Computed values

Formula & Space group & System & Method & Remark & Result \\
\hline
YNpH4 & P4/mmm & - & r2SCAN & doubtful: the cells may be in different spin or electronic states, so their differences needn't come from the stated change & density of states N(E) averaged over approximately E$_{F}$ ± 0.4 eV 0.444 states/eV per atom; spin polarisation of the electronic states near the Fermi level 41.60 %; maximum spin magnetic moment on a single atom 3.086 μB; mixing energy relative to NpH$_{2}$ and YH$_{2}$ in the Fm$\bar{3}$m structure -11.56 meV/atom \\
In$_{6}$P$_{2}$As$_{3}$Sb & P1 & S$_{P}$ defect (site 1 of 2), substituted fraction x = 1/4 & r2SCAN+rVV10 & doubtful & energy of substitution -0.17 eV \\
TiWB$_{2}$(010) slab & Pmc2$_{1}$ & film thickness 13.4 Å & rev-vdW-DF2 & - & electron work function 4.75 eV \\
Zr$_{2}$PtGa$_{2}$(100) slab & P4/mbm & film thickness 16.2 Å & HSE06 & - & theoretical band-gap energy 0.00 eV \\
orthorhombic zinc silicon nitride & - & Nb$_{Si}$ defect, substituted fraction x = 1/8 & BEEF-vdW & doubtful: it includes the strain energy of another functional's geometry & energy of substitution 2.66 eV \\
MgGePAs & I2$_{1}$2$_{1}$2$_{1}$ & - & MGGAC & doubtful & CBM effective mass 0.40 m_0 \\
Ru$_{2}$CuAl$_{3}$(001) slab & Pmma & film thickness 12.6 Å & HSE06 & - & theoretical band-gap energy 0.00 eV \\
Cu$_{2}$Cr$_{3}$TaS$_{8}$ & R$\bar{3}$m & Ni$_{Cr}$ defect, substituted fraction x = 1/6 & BEEF-vdW & not the ground state & density of states N(E) averaged over approximately E$_{F}$ ± 0.4 eV 0.323 states/eV per atom; spin polarisation of the electronic states near the Fermi level 23.87 %; M$_{tot}$ per cell 15.36 μB; maximum spin magnetic moment on a single atom 2.891 μB \\
MoO2Cl2 & Cc & neutral Cl vacancy (site 2 of 2), 30-atom cell, from the pure elements & mBEEF & doubtful: it includes the strain energy of another functional's geometry & formation energy E$_{f}$ 1.42 eV \\
Sc$_{4}$Pt$_{2}$AgZn & R$\bar{3}$m & neutral V$_{Zn}$ defect, supercell size: 32 atoms & PBEsol & - & density of states N(E) averaged over approximately E$_{F}$ ± 0.4 eV 0.729 states/eV per atom \\
Ba$_{2}$Zn$_{4}$AlSn$_{3}$ & P$\bar{4}$m2 & - & MS-PBEl & doubtful & density of states N(E) averaged over approximately E$_{F}$ ± 0.4 eV 0.272 states/eV per atom \\
Ni$_{4}$In$_{3}$Bi$_{3}$ & Pm & - & PET-OMat-S (machine-learned potential) & - & Voigt–Reuss–Hill shear modulus 19.41 GPa; aggregate Young's modulus Y (VRH) 53.20 GPa; Poisson's ratio (Voigt–Reuss–Hill average) 0.371 \\